DFT results

| crystal | system | functional | remark | energy of adsorption before reaction, with negative values for bound states [eV] | net reaction energy including product desorption, from separated reactants to separated products [eV] | reaction energy ΔE, separated reactants → adsorbed products (before desorption) [eV] | desorption energy of the gaseous product [eV] |
|---|---|---|---|---|---|---|---|
| SiO2(101) surface (α-cristobalite) bearing 4.9 OH/nm² as single silanols | reaction O-SbI2* + H2O → O-SbI(OH)* + HI (co-reactant's ligand exchange; following O-H* + SbI3 → O-SbI2* + HI; the grafted Sb is bonded to one O of the surface), 1.63 nm² cell | HSE06-D3(BJ)//r2SCAN+rVV10 | not checked against measurements | -0.72 | 0.76 | 0.41 | 0.35 |